DFT results

Q: What does G0W0+BSE give for TlKS (P3m1)?
A: The real part of the complex refractive index at 589 nm with excitonic effects is 2.670.

Q: What does HSE give for GaZn$_{2}$AuLa (F222)?
A: The N(E) within ~0.4 eV of E$_{F}$ is 0.524 states/eV per atom.

Q: What does HSE give for WCo$_{2}$Si$_{3}$ (P-4m2)?
A: The softest optical mode frequency at q = 0 (negative if unstable) is 192.4 cm^-1.

Q: What does GGA-PBEsol give for Al$_{2}$SrSe$_{4}$ (P4/nbm)?
A: The hole effective mass (harmonic mean over directions) is 0.712 m0, the arithmetic mean of the Voigt and Reuss shear moduli is 21.02 GPa, the modulus of elasticity (Hill average) is 52.36 GPa, the single-crystal elastic constant C11 is 52.67 GPa, the single-crystal elastic constant C12 is 20.64 GPa and the single-crystal elastic constant C13 is 18.14 GPa.

Q: What does GGA-PBEsol give for Ag$_{3}$CaSr$_{2}$ (P4/mmm)?
A: The softest optical mode frequency at q = 0 (negative if unstable) is 47.78 cm^-1, the ab-plane electron-phonon resistivity at 300 K is 16.97 uOhm cm, the 300 K lattice-scattering resistivity along c is 19.68 uOhm cm, the electron-phonon coupling strength λ is 0.397 and the average distance an electron travels between collisions at 300 K is 7.524 nm.

Task: estimate the HSE result for LaAgSi (I41md) (+2.4% biaxial strain in the (001) plane).
Answer: calculated energy gap 0.0 eV

Task: estimate the rSCAN result for Co3GaAl2 (P4/mmm).
Answer: N(E) within ~0.2 eV of E$_{F}$ 0.472 states/eV per atom

Q: What does GGA-PBEsol give for VZr$_{2}$CN (C2)?
A: The B$_{0}$ is 220 GPa.